Calculated properties

compound & space group & case & functional & result \\
\hline
MgTiAgTl & - & (110) film, about 10 Å thick, with In for the outermost Tl & PBE & average nearest-neighbor distance 2.857 Å; thickness d from the bottommost to the topmost atom 8.032 Å; first-neighbor distance from a substitutional site to the film's host atoms 2.882 Å \\
CsK$_3$Na$_4$Se$_4$ & P$\bar{4}$3m & - & PET-OMAD-S (machine-learned potential) & V/N 33 Å³/atom \\